Computed values

ReGe2 (C2/m, #12) by r²SCAN, from the Fermi surface → mean plasma frequency 1.81 eV
Ti3Mo (Immm, #71) by r²SCAN, from the Fermi surface → mean plasma frequency 4.29 eV
InNb3S6 (P-62m, #189) by r²SCAN, from the Fermi surface → mean plasma frequency 2.41 eV
PdIn (P63/mmc, #194) by r²SCAN+rVV10, from the Fermi surface → mean plasma frequency 7.14 eV